Computed values

Cs2HfSe3(311) in Cmcm, no. 63 was studied in r²SCAN+rVV10, where its surface energy equals 0.31 J/m². Sc3Se2Si in C2/c, no. 15 was studied in DFT (r2SCAN), where its shear modulus equals 57 GPa and its Young's modulus equals 140 GPa. Within HSE06+D3, BeGeP2 in I-42d, no. 122 is found to have a volume of 16.8 Å³ per atom. Within DFT (r2SCAN), AuO2Sc in P6_3/mmc, no. 194 is found to have a static dielectric constant of 13.6.